First-principles data

formula, symmetry, case, method, remark, result
Si2CN4 (silicon carbodiimide nitride), "Aea2, No. 41", Cl in an interstitial position, DFT-r2SCAN, this charge state isn't settled, Bader charge on Cl for defect charge state q = -3 -0.42 e
MgZnSe2, "P-4m2, No. 115", "Cl replacing Se, alloy with ordered site occupancies", r2SCAN+rVV10, -, Bader charge on Cl for defect charge state q = +1 -0.86 e